Calculated properties

## Cu2Ag3F9 (R-3c)
r2SCAN meta-GGA results
formation energy: -1.44 eV/atom

## SnCu4O4 (Pcca)
r²SCAN+rVV10 results
formation energy: -0.92 eV/atom

## SnRaF6 (F-43m)
r2SCAN meta-GGA results
formation energy: -3.24 eV/atom

## In3ScS6 (I41/amd), spin-unpolarized
r²SCAN+rVV10 results
formation energy: -1.11 eV/atom

## ordered Na0.8Li0.2H (Immm)
r2SCAN meta-GGA results
formation energy: -0.30 eV/atom

## In2ZnGeN4 (Pna21)
r2SCAN meta-GGA results
formation energy: -0.18 eV/atom

## NbCr2O6 (Pc)
r²SCAN+U results
formation energy: -2.52 eV/atom

## BiAg5SeS3 (P-1)
r²SCAN+rVV10 results
formation energy: -0.19 eV/atom